Calculated properties

1. monoclinic Nb$_3$WMo$_6$ [P2$_1$/m, no. 11]: r2SCAN 4d-projected local density of states at the Fermi level per eV per niobium atom 0.28, 5d-projected local density of states at the Fermi level per eV per tungsten atom 0.26, 4d-projected local density of states at the Fermi level per eV per molybdenum atom 0.41
2. tetragonal LaAu$_8$Al$_4$ [I4/mmm, no. 139]: r2SCAN 5d-projected local density of states at the Fermi level per eV per lanthanum atom 0.84, 4f-projected local density of states at the Fermi level per eV per lanthanum atom 0.070, 5d-projected local density of states at the Fermi level per eV per gold atom 0.11, 3p-projected local density of states at the Fermi level per eV per aluminum atom 0.36
3. orthorhombic Sr$_5$Pd$_2$Au$_2$ [Cmce, no. 64]: r2SCAN 4d-projected local density of states at the Fermi level per eV per strontium atom 0.50, 4d-projected local density of states at the Fermi level per eV per palladium atom 0.085, 5d-projected local density of states at the Fermi level per eV per gold atom 0.024
4. monoclinic Fe$_4$Rh [C2/m, no. 12]: r2SCAN 3d-projected local density of states at the Fermi level per eV per iron atom 0.36, 4d-projected local density of states at the Fermi level per eV per rhodium atom 0.26
5. cubic V$_6$MoAl [Pm$\bar{3}$, no. 200]: r2SCAN 3d-projected local density of states at the Fermi level per eV per vanadium atom 1.02, 4d-projected local density of states at the Fermi level per eV per molybdenum atom 0.43, 3p-projected local density of states at the Fermi level per eV per aluminum atom 0.10
6. triclinic NaAg$_2$IrBr$_8$ [P$\bar{1}$, no. 2]: r²SCAN+rVV10 4d-projected local density of states at the Fermi level per eV per silver atom 0.30, 5d-projected local density of states at the Fermi level per eV per iridium atom 0.35, 4p-projected local density of states at the Fermi level per eV per bromine atom 0.23
7. KNa3Zn2Ge2 [Pm]: r2SCAN 3d-projected local density of states at the Fermi level per eV per zinc atom 0.001, 4s-projected local density of states at the Fermi level per eV per germanium atom 0.001, 4p-projected local density of states at the Fermi level per eV per germanium atom 0.051
8. monoclinic WNi$_2$Rh$_6$ [C2/m, no. 12]: r2SCAN 5d-projected local density of states at the Fermi level per eV per tungsten atom 0.39, 3d-projected local density of states at the Fermi level per eV per nickel atom 1.09, 4d-projected local density of states at the Fermi level per eV per rhodium atom 0.99
9. tetragonal Zr$_4$NbZn$_3$ [P4/mmm, no. 123]: r2SCAN 4d-projected local density of states at the Fermi level per eV per zirconium atom 0.86, 4d-projected local density of states at the Fermi level per eV per niobium atom 1.36, 3d-projected local density of states at the Fermi level per eV per zinc atom 0.013
10. La3Ir2In3 [C2/m]: r2SCAN 5d-projected local density of states at the Fermi level per eV per lanthanum atom 0.43, 4f-projected local density of states at the Fermi level per eV per lanthanum atom 0.074, 5d-projected local density of states at the Fermi level per eV per iridium atom 0.27, 5s-projected local density of states at the Fermi level per eV per indium atom 0.036, 5p-projected local density of states at the Fermi level per eV per indium atom 0.40
11. tetragonal La$_2$YMg [P4mm, no. 99]: r2SCAN 5d-projected local density of states at the Fermi level per eV per lanthanum atom 0.91, 4f-projected local density of states at the Fermi level per eV per lanthanum atom 0.098, 4d-projected local density of states at the Fermi level per eV per yttrium atom 0.88
12. monoclinic Hf$_2$TiNi$_3$PdAs$_4$ [Pm, no. 6]: r2SCAN 5d-projected local density of states at the Fermi level per eV per hafnium atom 0.20, 3d-projected local density of states at the Fermi level per eV per titanium atom 0.41, 3d-projected local density of states at the Fermi level per eV per nickel atom 0.17, 4d-projected local density of states at the Fermi level per eV per palladium atom 0.072, 4s-projected local density of states at the Fermi level per eV per arsenic atom 0.005, 4p-projected local density of states at the Fermi level per eV per arsenic atom 0.065